Crystal & Symmetry & Theory & abs. cross section per particle volume (small sphere in water, 400–700 nm) [μm²/μm³] & abs. cross section per particle volume (small sphere in water, 700–1350 nm) [μm²/μm³] \\
\hline
PdCrO4 & I41md, tetragonal & r²SCAN & 11 & 4.4 \\
ScHfZr2P4 & P2/m & r²SCAN & 18 & 12 \\